DFT results

| compound | symmetry | case | functional | density of states N(E) averaged over approximately E<sub>F</sub> ± 0.4 eV [states/eV per atom] |
|---|---|---|---|---|
| ruthenium oxide | P4<sub>2</sub>/mnm | neutral native O interstitial, 24 atoms per supercell | LDA | 0.626 |